Relaxed structures from a DFT study of Si on C's site at the Si core of the Frank partial of vacancy type in SiC (P63mc)

They can include metastable forms and reference structures, such as a clean host or a free molecule. Learned potentials proposed many of the starting structures, and made any amorphous part.

The defect in the dipole's cell (C359Si361), relaxed in r2SCAN:
720
Lattice="15.9459 -19.0004 0.0069 16.0182 19.0004 0.1043 0 0 12.3107" pbc="T T T"
Si 19.47 -8.437 0.049
C 21.247 -9 0.052
C 19.479 -6.55 0.072
C 14.196 -6.489 0.05
Si 15.981 -5.932 0.069
Si 21.233 -5.87 0.075
C 16.031 -4.063 0.106
C 21.253 -4.004 0.096
C 10.71 -3.706 0.068
Si 17.795 -3.444 0.111
Si 12.55 -3.338 0.105
C 8.987 2.862 0.121
C 10.681 5.6 0.118
Si 7.112 5.743 0.067
C 21.288 5.845 0.114
C 16.014 5.932 0.121
Si 12.448 6.37 0.122
Si 17.781 6.563 0.122
C 7.119 7.65 0.065
C 12.436 8.248 0.112
Si 10.637 8.678 0.095
Si 21.372 8.961 0.105
Si 15.989 9.079 0.093
C 10.651 10.561 0.067
C 17.874 -1.572 0.152
C 12.693 -1.514 0.19
Si 10.983 -0.871 0.237
Si 16.134 -0.942 0.164
Si 21.362 -0.922 0.153
C 16.127 0.921 0.198
Si 14.392 1.546 0.209
Si 19.548 1.531 0.232
C 14.296 3.407 0.163
C 19.507 3.392 0.173
Si 10.731 3.742 0.156
Si 21.257 3.982 0.153
Si 16.036 4.053 0.153
C 17.774 8.463 0.159
C 11.045 0.917 0.297
C 21.285 0.905 0.309
Si 9.225 1.023 0.399
Si 6.354 0.237 1.222
C 4.491 -0.349 1.344
C 25.258 0.459 1.345
C 8.001 -3.31 1.405
C 2.625 -2.886 1.445
Si 4.457 -2.295 1.417
Si 0.785 0.33 1.423
C 16.78 -16.749 1.467
C 18.614 -14.199 1.519
C 13.235 -14.036 1.499
Si 15.032 -13.487 1.511
Si 20.402 -13.519 1.547
C 15.044 -11.569 1.541
C 9.747 -11.098 1.521
Si 13.29 -10.822 1.535
C 7.955 -8.382 1.503
Si 11.517 -8.145 1.537
C 6.17 -5.662 1.478
Si 7.975 -5.216 1.462
Si 24.229 -1.106 1.54
C 30.889 -0.302 1.536
Si 27.185 0.534 1.478
C 6.346 2.287 1.479
Si 2.661 2.881 1.468
C 20.396 -11.59 1.574
Si 18.604 -10.997 1.561
C 18.595 -9.098 1.581
C 13.267 -8.93 1.554
C 23.917 -8.751 1.601
Si 16.828 -8.459 1.577
Si 22.112 -8.309 1.596
C 16.843 -6.57 1.604
C 22.114 -6.441 1.611
C 11.521 -6.263 1.556
Si 18.608 -5.941 1.614
Si 13.34 -5.832 1.592
Si 23.861 -5.714 1.601
C 18.647 -4.069 1.643
C 13.399 -3.984 1.639
C 23.843 -3.894 1.599
Si 20.397 -3.41 1.643
Si 9.82 -3.008 1.61
Si 25.495 -2.978 1.593
C 29.107 -2.93 1.566
C 27.367 2.522 1.561
Si 29.188 3.028 1.573
Si 8.036 3.306 1.633
Si 23.885 3.798 1.578
C 8.024 5.215 1.619
C 23.943 5.644 1.591
Si 25.762 6.004 1.602
Si 9.77 6.093 1.649
Si 20.424 6.506 1.647
C 9.781 7.976 1.633
Si 7.97 8.37 1.608
C 15.118 8.423 1.636
C 20.432 8.393 1.628
Si 24.019 8.726 1.615
Si 13.321 8.939 1.633
C 13.314 10.84 1.607
C 18.649 10.989 1.611
Si 11.504 11.296 1.601
Si 22.215 11.428 1.606
Si 16.86 11.639 1.604
C 11.492 13.213 1.588
C 16.842 13.564 1.581
Si 13.213 14.09 1.58
Si 18.639 14.194 1.581
Si 14.968 16.76 1.553
Si 15.183 -3.421 1.651
C 15.279 -1.558 1.7
C 20.492 -1.55 1.685
Si 13.552 -0.917 1.726
Si 18.732 -0.947 1.697
Si 16.962 1.556 1.734
C 11.681 3.32 1.706
C 16.9 3.435 1.697
C 22.102 3.353 1.693
Si 13.412 3.988 1.698
Si 18.649 4.046 1.695
C 13.371 5.84 1.663
C 18.651 5.923 1.663
Si 15.126 6.537 1.658
Si 18.664 9.083 1.658
C 9.952 -1.178 1.806
C 13.571 0.925 1.759
C 18.698 0.916 1.756
Si 11.831 1.505 1.809
Si 22.173 1.508 1.887
C 8.766 -0.067 2.045
C 7.283 -0.553 2.609
Si 24.481 1.274 2.832
Si 7.183 -2.502 2.899
Si 3.563 0.312 2.916
C 14.04 -16.689 3.003
Si 15.871 -16.095 3.012
C 15.912 -14.171 3.046
Si 12.387 -13.296 3.043
Si 8.856 -7.842 3.039
C 8.837 -5.943 3.018
Si 5.317 -4.934 3.006
C 5.347 -2.992 2.966
C 1.714 -0.315 2.953
C 28.058 -0.268 3.039
C 3.583 2.241 2.998
Si 5.401 2.91 3.026
Si 17.711 -13.555 3.061
C 17.715 -11.637 3.093
C 12.393 -11.384 3.07
Si 15.942 -10.969 3.087
Si 21.257 -10.888 3.121
Si 10.652 -10.568 3.06
C 15.934 -9.075 3.109
C 21.246 -9 3.129
C 10.607 -8.675 3.07
Si 14.178 -8.366 3.101
Si 19.469 -8.437 3.126
Si 24.792 -8.045 3.14
C 19.478 -6.55 3.15
C 14.195 -6.489 3.128
C 24.796 -6.174 3.138
Si 15.981 -5.933 3.147
Si 10.665 -5.568 3.095
Si 26.517 -5.27 3.134
C 10.712 -3.705 3.145
Si 22.99 -3.32 3.136
C 26.492 -3.34 3.128
Si 28.155 -2.332 3.099
C 23.156 -1.424 3.11
Si 29.958 0.359 3.071
C 24.705 3.091 3.094
Si 26.548 3.326 3.11
C 5.378 4.871 3.079
C 26.608 5.247 3.135
Si 7.111 5.744 3.144
Si 23.084 6.329 3.139
C 7.116 7.65 3.142
C 23.093 8.205 3.145
C 10.657 10.559 3.142
C 21.313 10.856 3.143
C 15.974 10.984 3.146
Si 14.172 11.552 3.142
Si 19.545 11.602 3.14
C 14.145 13.496 3.122
C 19.532 13.522 3.118
Si 15.927 14.193 3.117
C 15.9 16.123 3.095
Si 17.723 16.763 3.083
Si 21.233 -5.87 3.153
C 16.031 -4.064 3.183
C 21.253 -4.004 3.173
Si 17.794 -3.444 3.189
Si 12.551 -3.336 3.182
C 17.873 -1.573 3.229
Si 16.135 -0.939 3.24
Si 21.36 -0.92 3.23
C 8.989 2.863 3.198
C 14.297 3.409 3.242
C 19.5 3.412 3.235
Si 10.734 3.743 3.233
Si 21.256 3.985 3.226
Si 16.036 4.055 3.233
C 10.686 5.602 3.195
C 21.286 5.847 3.185
C 16.014 5.93 3.203
Si 12.456 6.372 3.198
Si 17.777 6.568 3.195
C 12.461 8.251 3.175
C 17.77 8.463 3.168
Si 10.651 8.677 3.164
Si 21.339 8.961 3.156
Si 15.99 9.078 3.169
C 12.694 -1.511 3.266
Si 10.983 -0.87 3.314
C 16.128 0.926 3.273
Si 14.393 1.549 3.287
Si 19.543 1.542 3.302
C 11.046 0.918 3.373
C 21.28 0.909 3.385
Si 9.226 1.024 3.476
Si 6.354 0.237 4.3
C 4.491 -0.349 4.421
C 25.259 0.459 4.423
C 16.78 -16.749 4.546
Si 7.975 -5.216 4.538
C 8.001 -3.31 4.483
C 2.625 -2.886 4.518
Si 4.457 -2.295 4.494
Si 0.785 0.33 4.501
Si 2.661 2.881 4.546
C 18.614 -14.199 4.597
C 13.235 -14.036 4.577
Si 15.032 -13.487 4.59
Si 20.402 -13.519 4.625
C 15.044 -11.569 4.62
C 9.747 -11.099 4.591
Si 18.604 -10.997 4.639
Si 13.29 -10.822 4.614
C 13.267 -8.93 4.633
C 7.955 -8.382 4.575
Si 11.517 -8.145 4.616
C 11.52 -6.263 4.634
C 6.17 -5.662 4.551
C 29.106 -2.93 4.642
Si 24.229 -1.106 4.616
C 30.889 -0.302 4.613
Si 27.185 0.533 4.555
C 6.347 2.287 4.556
C 27.367 2.522 4.639
Si 18.639 14.194 4.647
Si 14.968 16.76 4.63
C 20.396 -11.59 4.652
C 18.595 -9.098 4.659
C 23.917 -8.751 4.677
Si 16.828 -8.458 4.655
Si 22.112 -8.309 4.673
C 16.843 -6.57 4.682
C 22.114 -6.441 4.688
Si 18.608 -5.941 4.692
Si 13.34 -5.832 4.669
Si 23.861 -5.715 4.677
C 18.647 -4.069 4.721
C 13.399 -3.984 4.716
C 23.843 -3.894 4.675
Si 15.183 -3.421 4.728
Si 20.397 -3.41 4.72
Si 9.82 -3.008 4.687
Si 25.495 -2.979 4.668
Si 29.188 3.028 4.652
Si 8.036 3.306 4.709
Si 23.885 3.798 4.653
C 8.024 5.215 4.695
C 23.942 5.644 4.664
C 13.372 5.84 4.743
C 18.651 5.924 4.734
Si 25.762 6.004 4.677
Si 9.77 6.093 4.723
Si 15.127 6.537 4.738
Si 20.424 6.506 4.719
C 9.782 7.976 4.701
Si 7.97 8.37 4.681
C 15.118 8.424 4.711
C 20.432 8.393 4.692
Si 24.019 8.726 4.678
Si 13.321 8.939 4.707
Si 18.664 9.083 4.669
C 13.314 10.841 4.685
C 18.649 10.989 4.677
Si 11.504 11.296 4.679
Si 22.215 11.427 4.675
Si 16.86 11.64 4.679
C 11.492 13.213 4.666
C 16.842 13.564 4.659
Si 13.213 14.09 4.657
C 15.279 -1.558 4.776
C 20.492 -1.55 4.762
Si 13.553 -0.917 4.803
Si 18.732 -0.947 4.771
C 13.571 0.925 4.835
C 18.697 0.915 4.828
Si 16.962 1.556 4.811
C 11.681 3.32 4.784
C 16.9 3.435 4.776
C 22.102 3.353 4.766
Si 13.412 3.988 4.776
Si 18.65 4.046 4.767
C 9.952 -1.178 4.882
Si 11.831 1.506 4.886
Si 22.173 1.508 4.961
C 8.767 -0.066 5.122
C 7.284 -0.552 5.686
Si 24.481 1.274 5.909
C 5.35 -2.988 6.044
Si 7.184 -2.5 5.976
C 1.715 -0.317 6.03
Si 3.564 0.311 5.994
C 14.04 -16.689 6.081
Si 15.872 -16.095 6.09
C 15.912 -14.171 6.124
Si 17.711 -13.555 6.139
Si 12.385 -13.296 6.121
C 12.388 -11.383 6.148
Si 10.644 -10.568 6.137
C 10.603 -8.676 6.148
Si 8.851 -7.845 6.117
C 8.833 -5.945 6.096
Si 5.321 -4.927 6.08
C 28.057 -0.266 6.116
Si 29.958 0.36 6.149
C 3.583 2.241 6.076
Si 5.401 2.91 6.104
C 17.715 -11.637 6.171
Si 15.942 -10.969 6.165
Si 21.258 -10.888 6.199
C 15.935 -9.075 6.187
C 21.247 -9 6.207
Si 14.178 -8.366 6.179
Si 19.47 -8.437 6.204
Si 24.789 -8.043 6.217
C 19.479 -6.55 6.228
C 14.195 -6.489 6.206
C 24.793 -6.172 6.215
Si 15.981 -5.932 6.224
Si 21.233 -5.87 6.23
Si 10.662 -5.57 6.173
Si 26.514 -5.267 6.21
C 10.71 -3.706 6.223
Si 22.992 -3.321 6.213
C 26.491 -3.337 6.204
Si 28.154 -2.327 6.175
C 23.158 -1.426 6.188
C 24.702 3.092 6.172
Si 26.546 3.326 6.188
C 5.379 4.871 6.157
C 26.605 5.248 6.213
Si 7.112 5.744 6.221
Si 23.085 6.328 6.212
C 7.119 7.651 6.219
C 12.436 8.249 6.237
C 23.111 8.203 6.209
C 17.775 8.464 6.178
Si 10.637 8.678 6.235
Si 21.372 8.96 6.206
Si 15.989 9.081 6.244
C 10.651 10.561 6.218
C 21.316 10.859 6.211
C 15.972 10.986 6.224
Si 14.167 11.556 6.22
Si 19.557 11.639 6.191
C 14.142 13.5 6.201
C 19.538 13.545 6.181
Si 15.925 14.197 6.193
C 15.9 16.125 6.171
Si 17.725 16.76 6.16
C 16.031 -4.063 6.261
C 21.253 -4.004 6.25
Si 17.795 -3.444 6.266
Si 12.55 -3.338 6.259
C 17.875 -1.572 6.307
C 12.693 -1.514 6.342
Si 16.134 -0.942 6.317
Si 21.362 -0.923 6.307
C 16.127 0.921 6.348
C 8.987 2.862 6.274
C 14.296 3.407 6.321
C 19.508 3.39 6.296
Si 10.731 3.742 6.309
Si 21.257 3.981 6.298
Si 16.036 4.054 6.313
C 10.682 5.6 6.271
C 21.287 5.844 6.256
C 16.014 5.934 6.284
Si 12.448 6.371 6.274
Si 17.782 6.564 6.268
Si 10.983 -0.871 6.391
C 11.045 0.917 6.449
Si 14.392 1.546 6.365
Si 19.548 1.53 6.372
C 21.285 0.905 6.461
Si 9.225 1.023 6.553
Si 6.354 0.237 7.378
C 4.491 -0.35 7.499
C 25.258 0.46 7.501
C 16.78 -16.749 7.623
C 6.164 -5.665 7.63
Si 7.971 -5.218 7.616
C 7.999 -3.312 7.56
C 2.627 -2.889 7.597
Si 4.457 -2.296 7.572
Si 0.786 0.33 7.579
Si 27.185 0.533 7.633
C 6.347 2.287 7.634
Si 2.662 2.881 7.623
Si 18.787 9.179 7.57
C 18.615 -14.199 7.674
C 13.234 -14.036 7.655
Si 15.031 -13.487 7.667
Si 20.403 -13.519 7.703
C 15.042 -11.569 7.698
C 20.397 -11.59 7.729
C 9.738 -11.098 7.673
Si 18.605 -10.997 7.717
Si 13.288 -10.821 7.691
C 18.595 -9.098 7.736
C 13.266 -8.93 7.71
Si 16.828 -8.458 7.732
C 7.948 -8.384 7.655
Si 11.515 -8.146 7.694
C 11.519 -6.264 7.712
Si 13.339 -5.833 7.747
Si 25.496 -2.978 7.746
C 29.103 -2.922 7.717
Si 24.229 -1.106 7.694
C 30.89 -0.3 7.691
C 27.366 2.522 7.717
Si 29.187 3.028 7.729
Si 23.881 3.8 7.732
C 23.937 5.647 7.744
C 20.488 8.391 7.734
C 18.667 11.055 7.721
C 11.485 13.219 7.743
C 16.838 13.572 7.736
Si 13.204 14.104 7.731
Si 18.64 14.188 7.727
Si 14.968 16.762 7.707
C 23.917 -8.751 7.755
Si 22.112 -8.309 7.751
C 16.843 -6.57 7.76
C 22.114 -6.441 7.766
Si 18.609 -5.941 7.77
Si 23.861 -5.714 7.755
C 18.647 -4.069 7.799
C 13.398 -3.984 7.794
C 23.844 -3.894 7.753
Si 15.183 -3.422 7.806
Si 20.397 -3.411 7.798
Si 9.818 -3.009 7.765
C 20.494 -1.551 7.84
Si 18.734 -0.947 7.85
Si 8.036 3.305 7.787
C 22.096 3.356 7.846
Si 18.658 4.005 7.826
C 8.024 5.215 7.773
C 13.362 5.835 7.819
C 18.667 5.86 7.779
Si 25.758 6.004 7.756
Si 9.77 6.093 7.802
Si 15.115 6.53 7.819
Si 20.423 6.501 7.789
C 9.785 7.977 7.782
Si 7.972 8.37 7.76
C 15.051 8.422 7.757
Si 24.005 8.725 7.762
Si 13.277 8.942 7.765
C 13.3 10.85 7.761
Si 11.493 11.303 7.754
Si 22.205 11.423 7.754
Si 16.852 11.653 7.752
C 15.279 -1.56 7.854
Si 13.551 -0.922 7.879
C 13.568 0.917 7.91
C 18.7 0.915 7.906
Si 16.96 1.545 7.887
C 11.675 3.317 7.86
C 16.898 3.419 7.851
Si 13.405 3.983 7.853
C 9.952 -1.179 7.96
Si 11.829 1.503 7.963
Si 22.171 1.51 8.04
C 8.766 -0.067 8.2
C 7.283 -0.554 8.764
Si 24.479 1.275 8.986
C 5.347 -2.993 9.122
Si 7.182 -2.503 9.054
C 1.716 -0.317 9.108
Si 3.564 0.311 9.071
C 14.04 -16.689 9.159
Si 15.872 -16.095 9.168
C 15.912 -14.171 9.201
Si 17.711 -13.555 9.217
Si 12.384 -13.296 9.199
C 17.715 -11.637 9.248
C 12.387 -11.383 9.225
Si 15.942 -10.969 9.242
Si 10.643 -10.568 9.215
C 10.602 -8.676 9.226
Si 8.848 -7.846 9.195
C 8.832 -5.946 9.173
Si 5.314 -4.936 9.162
C 28.057 -0.266 9.194
Si 29.958 0.36 9.227
C 3.584 2.241 9.154
Si 5.401 2.91 9.181
C 24.701 3.093 9.25
C 5.379 4.871 9.235
Si 17.725 16.76 9.238
Si 21.259 -10.888 9.277
C 15.934 -9.074 9.264
C 21.248 -9 9.285
Si 14.178 -8.366 9.256
Si 19.47 -8.437 9.282
Si 24.788 -8.043 9.296
C 19.479 -6.55 9.305
C 14.195 -6.489 9.283
C 24.793 -6.172 9.294
Si 15.981 -5.933 9.302
Si 21.233 -5.87 9.308
Si 10.661 -5.57 9.25
Si 26.513 -5.266 9.289
C 16.031 -4.063 9.339
C 21.254 -4.004 9.328
C 10.71 -3.707 9.3
Si 17.795 -3.444 9.344
Si 12.55 -3.338 9.338
Si 22.992 -3.321 9.291
C 26.491 -3.335 9.283
Si 28.154 -2.326 9.255
C 23.158 -1.425 9.266
Si 26.545 3.326 9.266
C 26.604 5.248 9.29
C 10.681 5.6 9.35
Si 7.113 5.744 9.299
C 21.278 5.853 9.34
Si 23.079 6.331 9.295
C 7.12 7.651 9.298
C 23.087 8.206 9.301
C 12.447 8.251 9.33
Si 17.765 8.48 9.32
Si 10.642 8.679 9.32
Si 21.331 8.959 9.311
Si 15.738 9.182 9.325
C 10.652 10.563 9.298
C 21.305 10.852 9.298
C 15.921 11.061 9.301
Si 14.133 11.602 9.297
Si 19.546 11.605 9.296
C 14.123 13.528 9.277
C 19.529 13.524 9.274
Si 15.921 14.201 9.272
C 15.899 16.128 9.25
C 17.875 -1.572 9.385
C 12.693 -1.514 9.421
Si 16.134 -0.944 9.396
Si 21.362 -0.921 9.385
C 16.125 0.919 9.428
Si 14.383 1.531 9.443
C 8.987 2.862 9.353
C 14.275 3.381 9.398
C 19.499 3.401 9.39
Si 10.731 3.741 9.388
Si 16.01 4.007 9.388
Si 21.251 3.987 9.381
C 15.969 5.859 9.359
Si 17.775 6.316 9.355
Si 12.448 6.371 9.353
Si 10.983 -0.872 9.47
C 11.045 0.916 9.528
C 21.283 0.907 9.54
Si 19.546 1.534 9.457
Si 9.225 1.023 9.631
Si 6.354 0.237 10.455
C 7.999 -3.311 10.638
Si 4.457 -2.296 10.65
C 4.491 -0.35 10.577
C 25.258 0.46 10.578
C 16.78 -16.749 10.7
C 13.234 -14.036 10.732
Si 15.031 -13.487 10.745
C 7.948 -8.383 10.734
C 6.164 -5.665 10.71
Si 7.971 -5.218 10.694
C 2.627 -2.889 10.676
Si 0.786 0.33 10.656
Si 27.185 0.534 10.711
C 6.346 2.287 10.712
Si 2.662 2.881 10.701
C 18.615 -14.199 10.752
Si 20.403 -13.519 10.78
C 15.043 -11.569 10.775
C 20.397 -11.59 10.807
C 9.738 -11.098 10.75
Si 18.605 -10.997 10.794
Si 13.288 -10.821 10.768
C 18.595 -9.098 10.814
C 13.266 -8.93 10.787
C 23.917 -8.751 10.834
Si 16.828 -8.458 10.81
Si 22.112 -8.309 10.829
Si 11.515 -8.146 10.771
C 16.843 -6.57 10.837
C 22.114 -6.441 10.844
C 11.52 -6.264 10.789
Si 18.609 -5.941 10.847
Si 13.339 -5.833 10.825
Si 23.861 -5.714 10.834
C 23.844 -3.894 10.831
Si 9.818 -3.009 10.843
Si 25.496 -2.978 10.826
C 29.103 -2.922 10.801
Si 24.229 -1.106 10.772
C 30.89 -0.3 10.769
C 27.366 2.522 10.794
Si 29.187 3.028 10.807
Si 23.881 3.8 10.81
C 23.937 5.647 10.822
Si 25.758 6.005 10.834
Si 7.972 8.37 10.839
Si 24.005 8.725 10.842
C 13.301 10.85 10.842
Si 11.494 11.303 10.837
Si 22.205 11.423 10.837
Si 16.852 11.652 10.842
C 11.485 13.219 10.823
C 16.839 13.572 10.816
Si 13.204 14.104 10.817
Si 18.64 14.188 10.811
Si 14.968 16.763 10.787
C 18.647 -4.069 10.877
C 13.398 -3.985 10.872
Si 15.183 -3.422 10.884
Si 20.397 -3.41 10.876
C 15.279 -1.559 10.933
C 20.494 -1.551 10.918
Si 18.734 -0.947 10.929
Si 8.036 3.305 10.866
C 11.675 3.316 10.941
C 16.898 3.419 10.933
C 22.096 3.356 10.924
Si 13.405 3.982 10.931
Si 18.658 4.005 10.947
C 8.024 5.215 10.852
C 13.361 5.834 10.898
C 18.668 5.86 10.93
Si 9.77 6.093 10.881
Si 15.114 6.528 10.889
Si 20.424 6.501 10.888
C 9.785 7.977 10.863
C 15.05 8.422 10.901
C 20.487 8.39 10.896
Si 13.277 8.941 10.886
C 18.666 11.053 10.877
C 9.952 -1.179 11.038
Si 13.551 -0.922 10.96
C 13.568 0.917 10.995
C 18.701 0.916 10.988
Si 11.829 1.502 11.043
Si 16.96 1.546 10.969
Si 22.171 1.51 11.118
Si 18.785 9.176 11.067
C 8.767 -0.066 11.278
C 7.284 -0.552 11.842
Si 7.184 -2.5 12.132
Si 3.564 0.311 12.149
Si 24.48 1.275 12.064
C 14.04 -16.689 12.236
Si 15.872 -16.095 12.245
Si 5.321 -4.927 12.243
C 5.35 -2.988 12.2
C 1.715 -0.317 12.185
C 3.583 2.241 12.231
C 15.912 -14.171 12.278
Si 17.711 -13.555 12.294
Si 12.385 -13.296 12.276
C 17.715 -11.637 12.325
C 12.388 -11.383 12.302
Si 15.942 -10.969 12.319
Si 10.644 -10.568 12.292
C 15.935 -9.075 12.341
C 10.603 -8.676 12.303
Si 14.178 -8.366 12.333
Si 8.851 -7.845 12.272
C 8.833 -5.945 12.251
Si 10.662 -5.57 12.327
Si 28.154 -2.327 12.335
C 23.158 -1.426 12.344
C 28.057 -0.266 12.273
Si 29.958 0.36 12.305
Si 5.401 2.91 12.259
C 24.702 3.093 12.327
Si 26.546 3.326 12.343
C 5.379 4.871 12.312
C 15.9 16.125 12.328
Si 17.725 16.76 12.317
Si 21.258 -10.888 12.355
Si 24.789 -8.043 12.375
C 24.793 -6.172 12.372
Si 26.514 -5.267 12.369
Si 22.992 -3.321 12.37
C 26.491 -3.337 12.362
C 26.605 5.248 12.368
Si 23.086 6.328 12.377
C 23.111 8.204 12.393
C 21.316 10.859 12.385
C 15.972 10.985 12.379
Si 14.167 11.555 12.374
Si 19.557 11.639 12.399
C 14.143 13.499 12.353
C 19.538 13.545 12.366
Si 15.925 14.197 12.351
